HSE06 with spin–orbit coupling predicts that LaMgSn2 [I-42m] has a undoped carriers of each sign (300 K) of 3.6e+20 per cm³, a undoped carriers of each sign (600 K) of 4.1e+20 per cm³ and a undoped carriers of each sign (900 K) of 4.8e+20 per cm³. HSE06 with spin–orbit coupling predicts that Al2Te5 [C2/m] has a undoped carriers of each sign (900 K) of 2.2e+16 per cm³. HSE06 predicts that hole transport in HoMgIn [P-62m] has a Seebeck coefficient at 900 K (doping 1e+18 per cm³) of -27 μV/K, a Seebeck coefficient at 900 K (doping 1e+19 per cm³) of -26 μV/K, a Seebeck coefficient at 900 K (doping 1e+20 per cm³) of -25 μV/K and a Seebeck coefficient at 900 K (doping 1e+21 per cm³) of 25 μV/K. r²SCAN gives Hf2Zn [I4/mmm] a percent change of axes for 1 percent of volume (a) of 0.33 and a percent change of axes for 1 percent of volume (c) of 0.34. r²SCAN gives K2ZnP2O7 [P42/mnm] a vibrational free energy (50 K) of 81 meV/atom, a vibrational free energy (100 K) of 79 meV/atom, a vibrational free energy (200 K) of 68 meV/atom, a vibrational free energy (298 K) of 51 meV/atom, a vibrational free energy (600 K) of -37 meV/atom and a vibrational free energy (1000 K) of -205 meV/atom. r²SCAN predicts that SrPdWO6 [P312] (at 600 kelvin) has a frequency below which heat is carried in 100 nm grains (50%) of 64 cm-1 and a frequency below which heat is carried in 100 nm grains (90%) of 240 cm-1. r²SCAN+rVV10 and r²SCAN gives fluorosulfuric acid (HSO3F) [P2_12_12_1] a strongest infrared line of 2946 cm-1, a strongest infrared line's intensity of 2974 km/mol, a total infrared intensity of 5446 km/mol and a highest polar longitudinal frequency of 3104 cm-1. r²SCAN predicts that SrAlGeH [P3m1] has a rms displacement along one axis at 298 K (Sr) of 0.097 Å, a rms displacement along one axis at 298 K (Al) of 0.088 Å, a rms displacement along one axis at 298 K (Ge) of 0.091 Å and a rms displacement along one axis at 298 K (H) of 0.151 Å. r²SCAN+U predicts that Ni2SiO4 [Fd-3m] has a net magnetic moment of 0.0 μB per atom. r²SCAN gives MgAs2O6 [P-31m] a mean phonon frequency (Mg) of 271 cm-1, a mean phonon frequency (As) of 327 cm-1 and a mean phonon frequency (O) of 532 cm-1. HSE06 with spin–orbit coupling predicts that electrons in the conduction band of Pt2GeO6 [C2/m] has a Seebeck coefficient at 600 K (doping 1e+18 per cm³) of -606 μV/K, a Seebeck coefficient at 600 K (doping 1e+19 per cm³) of -409 μV/K, a Seebeck coefficient at 600 K (doping 1e+20 per cm³) of -222 μV/K and a Seebeck coefficient at 600 K (doping 1e+21 per cm³) of -102 μV/K. r²SCAN with spin–orbit coupling predicts that InSbTe3 [P2_1/m] (remark: The undoped crystal's own electrons and holes change the coefficient by 10 μV/K or more up to 10²⁰ per cm³ at 300 K, up to 10²¹ at 600 K and up to 10²¹ at 900 K, and the second set's often at heavier doping and lower temperature too. Those values, of which some even have their sign reversed, hang on the overlap, and on giving electrons and holes the same relaxation time. r2SCAN can close a real gap. HSE06 gives these bands no gap) has a undoped Seebeck coefficient (300 K) of 1 μV/K, a undoped Seebeck coefficient (600 K) of -29 μV/K and a undoped Seebeck coefficient (900 K) of -49 μV/K. r²SCAN gives KF [Pm-3m] a mean on site force constant (K) of 51 N/m and a mean on site force constant (F) of 43 N/m. r²SCAN+rVV10 gives Mg2SnSiAs4 [I-4] (at 600 kelvin) a cubic forces at classical thermal displacements percent of harmonic of 25, a four phonon percent of heat carrying phonons scattering of 18 and a tunnelling percent of conductivity of 2. r²SCAN gives alpha-BP3N6 (at 300 kelvin) a lattice thermal conductivity of 83 W/(m K), an isotopically pure lattice thermal conductivity of 84 W/(m K), a lattice thermal conductivity in 100 nm grains of 24 W/(m K), a lattice thermal diffusivity of 39 mm²/s, an isochoric heat capacity of 2.11 MJ/(m³ K) and a heat capacity weighted anharmonic linewidth percent of frequency of 0.28. r²SCAN gives alpha-boron a highest polar longitudinal frequency of 949 cm-1.